Computed values

bare non-crystalline InGaZnO4, surface Zn atom (bonded to 3 O, and to N of the adsorbate; 1.6 Å below the adsorbate-free surface's top heavy atom) beside reacted trisilylamine (split into H8NSi3 (on O and Zn) and H (on Ga)), 0.86 nm⁻² coverage / r2SCAN ΔSCF on r2SCAN+rVV10 geometries (remark: its lab check passed, but had no case like this; one small patch, and a learned potential made the glass; its calibration, in a metal, may not carry over; other products may be lower) / Zn 2p3/2 BE (vs. E_vac of the adsorbate-free surface, one-point calibration to experiment) 1027.47 eV
hydroxyl-terminated wurtzite ZnO(0001) with bridging OH at a surface density of 5.6 nm⁻², surface Zn atom (bonded to 3 O, and to C of the adsorbate; 1.0 Å below the adsorbate-free surface's top heavy atom) beside reacted InMe3 (split into C2H6In (on O) and CH3 (on Zn)), 0.92 nm⁻² coverage / HSE06 ΔSCF on r2SCAN+rVV10 geometries (remark: its lab check passed, but had no case like this; the slab has an unscreened polarization field; the slab's own field lowers the top's lines by roughly 0.2 eV against the substrate's; its calibration, in a metal, may not carry over; other products may be lower) / Zn 2p3/2 BE (vs. E_vac of the adsorbate-free surface, one-point calibration to experiment) 1023.95 eV